Q: What does HSE06 on r2SCAN geometries give for an O atom (bonded to 2 In and 1 Ga at 1.87 to 2.14 Å) (the lower in coupling of 2 such) in indium gallium oxide (amorphous, 2 In per 1 Ga) (defect-free, melt-quenched sample 8) (remark: such values missed their lab check; a learned potential made the glass)?
A: The ¹⁷O NMR quadrupolar coupling parameter C_Q is 3.47 MHz.

Task: estimate the DFT-r2SCAN result for an O atom (bonded to 3 Zn; to 4 Zn without the defect; 2.97 Å from the defect) at an O vacancy holding one H (charge +1; as H on metal; the missing O was bonded to 5 Zn; nearest metals Zn at 1.9 Å, Zn at 2.3 Å, Zn at 2.3 Å, Zn at 2.4 Å and Zn at 2.7 Å) in gallium zinc oxide (amorphous, 1 Ga per 5 Zn) (remark: such values missed their lab check; a learned potential made the glass; the sign means little, as η is near 1).
Answer: ¹⁷O NMR quadrupolar coupling parameter C_Q 4.04 MHz and EFG asymmetry parameter η 0.98

Task: estimate the DFT-r2SCAN result for an O atom (bonded to 1 In, 2 Ga and 1 Zn; 2.51 Å from the defect) at an O vacancy holding one H (charge -1; as H on metal; the missing O was bonded to 1 In, 1 Ga and 1 Zn; nearest metals Zn at 2.2 Å, Ga at 2.2 Å, In at 2.5 Å, Ga at 2.8 Å and Zn at 3.1 Å) in amorphous In-Ga-Zn oxide (In:Ga:Zn = 1:4:1) (remark: such values missed their lab check; a learned potential made the glass; it may ionize in a larger cell; metals trap two of the electrons, and in HSE06 such forms are almost never as stable as charge +1).
Answer: ¹⁷O NMR quadrupolar coupling parameter C_Q -1.47 MHz and EFG asymmetry parameter η 0.83

Q: What does HSE06 on r2SCAN geometries give for an O atom (bonded to 4 In at 2.09 to 2.25 Å) in In<sub>2</sub>O<sub>3</sub> with an amorphous structure (defect-free, melt-quenched sample 5) (remark: such values missed their lab check; a learned potential made the glass)?
A: The ¹⁷O NMR quadrupolar coupling parameter C_Q is 3.37 MHz.

Task: estimate the LAK on r2SCAN geometries result for an O atom (bonded to 3 In and 1 Zn; 3.93 Å from the defect) at interstitial H (charge -1; as H on metal; nearest metals In at 1.8 Å, In at 2.1 Å, In at 2.4 Å, Zn at 3.0 Å and Zn at 3.1 Å) in indium zinc oxide (amorphous, 2 In per 1 Zn) (remark: such values missed their lab check; a learned potential made the glass; usually not the lowest form at this charge).
Answer: ¹⁷O NMR quadrupolar coupling parameter C_Q -2.34 MHz

Task: estimate the LAK on r2SCAN geometries result for an O atom (bonded to 2 Ga and 1 Zn; 2.59 Å from the defect) at an O vacancy with one H 2.5 Å away (charge -1; as H on metal; the missing O was bonded to 2 Ga and 2 Zn; the metals nearest to the vacant site are Zn at 1.6 Å, Ga at 2.1 Å, Ga at 2.2 Å, Zn at 2.4 Å and Ga at 3.6 Å) in gallium zinc oxide (amorphous, 2 Ga per 1 Zn) (remark: such values missed their lab check; a learned potential made the glass; metals trap two of the electrons).
Answer: ¹⁷O NMR quadrupolar coupling parameter C_Q 4.77 MHz

Q: What does HSE06 on r2SCAN geometries give for an O atom (bonded to 2 In and 1 Ga; 3.77 Å from the defect) at interstitial H (charge -1; as H on metal; nearest metals Zn at 1.7 Å, Ga at 1.8 Å, In at 2.6 Å, Ga at 3.0 Å and Zn at 3.0 Å) in a-InGaZnO (In:Ga:Zn = 2:1:3) (remark: such values missed their lab check; a learned potential made the glass; usually not the lowest form at this charge)?
A: The ¹⁷O NMR quadrupolar coupling parameter C_Q is 5.17 MHz.

Q: What does DFT-r2SCAN give for an O atom (bonded to 1 In and 2 Ga; 3.54 Å from the defect) at an O vacancy holding one H (charge -1; as H on metal; the missing O was bonded to 1 In and 3 Ga; nearest metals In at 1.5 Å, Ga at 1.7 Å, Ga at 2.1 Å, Ga at 2.7 Å and Ga at 3.0 Å) in indium gallium oxide (amorphous, 1 In per 1 Ga) (remark: such values missed their lab check; a learned potential made the glass; metals trap two of the electrons, and in HSE06 such forms are almost never as stable as charge +1; includes a lasting rearrangement of the glass)?
A: The ¹⁷O NMR quadrupolar coupling parameter C_Q is 4.15 MHz and the EFG asymmetry parameter η is 0.26.